Computed values

Within r²SCAN+rVV10, MoPtNi2 (space group Pmm2) is found to have a near-Fermi-level density of states (DOS, window half-width ≈ 0.2 eV) of 0.756 states/eV per atom, an average Fermi velocity of 3.777 10⁵ m/s, a free-carrier plasma energy averaged over all directions of 5.298 eV, a ⟨ρλ⟩ (orientational average) of 8.343 10⁻¹⁶ Ω m² and an energy difference ΔE with respect to the I-4m2 phase of 60.92 meV/atom.
Within HSE06, CuSnSb (space group Pmn2_1) is found to have a near-Fermi-level density of states (DOS, window half-width ≈ 0.2 eV) of 0.351 states/eV per atom.
Within HSE06, CrSnO2 (space group P6_3/mmc) (+0.75% (11-20) biaxial strain) is found to have a near-Fermi-level density of states (DOS, window half-width ≈ 0.2 eV) of 0.084 states/eV per atom, a spin polarisation in the vicinity of the Fermi level of 0.06 %, a largest on-site spin moment of 2.664 μ_B, an E_strain of 1.110 meV/atom and an avg. in-plane stress (+ = tension) of 2.163 GPa.
Pt2Ni2CuRu3 (space group Fmmm) was studied in MS-B86bl, where its near-Fermi-level density of states (DOS, window half-width ≈ 0.2 eV) equals 1.448 states/eV per atom.
Pd4Mg3Al (space group I4/mmm) was studied in r²SCAN+SOC, where its near-Fermi-level density of states (DOS, window half-width ≈ 0.2 eV) equals 0.389 states/eV per atom.
Within LDA, Ti2PdN (space group R3m) is found to have a near-Fermi-level density of states (DOS, window half-width ≈ 0.2 eV) of 0.790 states/eV per atom and an average Fermi velocity of 2.399 10⁵ m/s.
Within BLYP, K2WOCl5 (space group I4mm) (on the lattice of Rb2WOCl5) is found to have a near-Fermi-level density of states (DOS, window half-width ≈ 0.2 eV) of 0.438 states/eV per atom.
NiPSe (space group Pmn2_1) was studied in HSE06, where its near-Fermi-level density of states (DOS, window half-width ≈ 0.2 eV) equals 0.404 states/eV per atom.
Within optB86b-vdW, Mg5TiSn2 (space group C222) is found to have a near-Fermi-level density of states (DOS, window half-width ≈ 0.2 eV) of 0.622 states/eV per atom, a spin polarisation in the vicinity of the Fermi level of -5.23 % and a largest on-site spin moment of 0.616 μ_B.
Within HSE06, NbPdGe (space group P6_3mc) (using the HfPdGe cell parameters) is found to have a near-Fermi-level density of states (DOS, window half-width ≈ 0.2 eV) of 0.612 states/eV per atom.
Within PBEsol, MgAg2Al2 (space group C2/m) (at a pressure of 1.5 GPa) is found to have a near-Fermi-level density of states (DOS, window half-width ≈ 0.2 eV) of 0.258 states/eV per atom.
AuCu5In2 (space group I4/mmm) was studied in WC, where its near-Fermi-level density of states (DOS, window half-width ≈ 0.2 eV) equals 0.288 states/eV per atom.
Within HSE06, LuHfZr2 (space group Cmmm) (on the lattice of ScHfZr2) is found to have a near-Fermi-level density of states (DOS, window half-width ≈ 0.2 eV) of 1.072 states/eV per atom and an average Fermi velocity of 4.387 10⁵ m/s.
Ni3Zn3Ga (space group R-3m) was studied in vdW-DF-C09 (remark: doubtful), where its near-Fermi-level density of states (DOS, window half-width ≈ 0.2 eV) equals 0.332 states/eV per atom.
GaAl3N3As (space group Cm) (at a pressure of 4 GPa) was studied in rVV10, where its near-Fermi-level density of states (DOS, window half-width ≈ 0.2 eV) equals 0.080 states/eV per atom.
Within HSE06, IrAl3 (space group Pm-3n) is found to have a near-Fermi-level density of states (DOS, window half-width ≈ 0.2 eV) of 0.119 states/eV per atom.